Calculated properties

* ScNi3Si2 (P6/mmm): DFT (PBE) density 5.80 g/cc, cohesive energy per atom 5.28 eV per atom, total DOS at the Fermi energy 0.82 per eV per atom
* MgZrBr3Cl3 (P-31m): DFT (PBE) density 3.02 g/cc, energy relative to competing phases 89 meV atom⁻¹, cohesive energy per atom 3.60 eV per atom